formula, symmetry, system, theory, remark, result
"initially bare rutile SnO2(110), after replacing 0.8 O per nm² by S", -, "reaction O(surface) + 1/2 S2(g) → S(surface) + 1/2 O2(g), 1.29 nm² cell", HSE06//r²SCAN+rVV10, not checked against measurements; sensitive to the slab's thickness, mean reaction energy (from zero up to this coverage) 0.92 eV
cobalt disilicide, Fm-3m, osmium interstitial, r2SCAN, not checked against measurements, solution energy (against bulk Os) 0.40 eV
hafnon (hafnium silicate), -, "titanium-for-hafnium substitution neighboring a nitrogen-for-oxygen substitution, charge 0, spin 1/2, about Cs symmetry, nucleus: N with 1 Si at 1.73 Å, 1 Ti at 2.06 Å and 1 Hf at 2.31 Å, part of the defect and with the most spin", PBEsol on HSE06 geometries, -, isotropic ¹⁴N hyperfine coupling a 18.9 MHz; axial ¹⁴N hyperfine coupling b (A∥ = a + 2b) 34.6 MHz; quadrupole coupling eQVzz/h of ¹⁴N 5.21 MHz; net spin on the atom (in its Voronoi cell) 0.783 electrons
a-InGaZnO (In:Ga:Zn = 2:3:1), -, "O atom (neighbours Zn at 1.85 Å (which has 3 O), In at 2.06 Å (4 O), In at 2.10 Å (6 O); 3.24 Å from the defect) at an O vacancy with one H 6.0 Å away (charge 0; as H on metal; the missing O was bonded to 1 In and 2 Ga; the metals nearest to the vacant site are In at 2.0 Å, Zn at 2.2 Å, Ga at 2.5 Å, Ga at 3.0 Å and In at 3.1 Å)", HSE06 on r²SCAN geometries, a learned potential made the glass; this form is never the stable one in HSE06, net s spin on the atom (in its PAW sphere) 0.008 electrons; net p spin on the atom (in its PAW sphere) 0.051 electrons
heavily magnesium-doped 4H-SiC (P6_3mc) with 1.56% carbon-site substitution (7.6×10²⁰ cm⁻³), -, "periodic array of neutral dopants, site beside 4 Si (hexagonal), at the undoped r2SCAN lattice, site symmetry m, no spin-orbit coupling", r2SCAN, "not checked against measurements; another form is close in energy, and other methods may prefer it; one dopant per cell can't show mixed charge states", number of free carriers per dopant in the host's bands 0.00
gallium nitride, -, "fluorine interstitial neighboring an indium-for-gallium substitution, charge -1, Cs symmetry, local vibrational mode: the 3rd highest of 7 found about its light atoms, mostly of atoms other than the defect's F", r2SCAN, further local modes may be missing, "share of the mode's kinetic energy (on an N 2.32 Å from the defect's F, the higher in share of 2 such) 0.75; share of the mode's kinetic energy (on the defect's F) 0.07; share of the mode's kinetic energy (on an N 2.33 Å from the defect's F) 0.03; share of the mode's kinetic energy (on an N 2.32 Å from the defect's F, the lower in share of 2 such) 0.02"
PF adsorbed on Al-terminated NiAl(100), -, -, RPBE//rev-vdW-DF2, "the same calculation in rev-vdW-DF2 missed its lab check; some starts fell apart, so it may be short-lived", "formation energy (against HF(g), PH3(g) and H2(g)) -1.83 eV"
polar orthorhombic (Pca21) Hf0.5Zr0.5O2 with Zn on 3.12% of the cation sites and compensating vacancies on 1.56% of the O sites, -, "clamped to the polar phase's (111) plane at -2% biaxial strain, in its own lowest orientation, one quasi-random Zr16Hf15ZnO63 cell", r²SCAN+rVV10, -, effective coordination number of O 3.4; mean bond length of O 2.121 Å